Simulation summary

In4PAs2Sb in R3m by PET-OMat-S (machine-learned potential) => compression modulus 45 GPa
InSc<sub>2</sub>Se in R3m by MACE-MPA-0 (machine-learned potential) => compression modulus 60 GPa
ZrTeS<sub>4</sub> in P2/m by PET-OMat-S+D3(BJ) (machine-learned potential) => compression modulus 34 GPa
SrMg2Zn2 in C2/m by PBEsol => compression modulus 36 GPa
Nb2Ni in P63/mmc by HSE06 => compression modulus 195 GPa
MnCoPtNi in Pmmm by MACE-MPA-0 (machine-learned potential) => compression modulus 198 GPa
RhIrP<sub>2</sub>S<sub>2</sub> in P2<sub>1</sub> by MACE-MPA-0 (machine-learned potential) => compression modulus 172 GPa
Al<sub>3</sub>PtWTi in Amm2 by PBEsol => compression modulus 171 GPa
RbAgF5 in C2/m by PET-MAD-S 1.6 (machine-learned potential) => compression modulus 26 GPa
TaYGe in P4/nmm by PBEsol => compression modulus 116 GPa
Co<sub>2</sub>LuLaSi<sub>2</sub> in Imma by PET-OMat-S (machine-learned potential) (remark: doubtful: it relaxed to a cell whose proportions differ from the given one's by over 8%) => compression modulus 71 GPa
CuAuLu<sub>2</sub>Ge<sub>2</sub> in P3m1 by PBEsol => compression modulus 108 GPa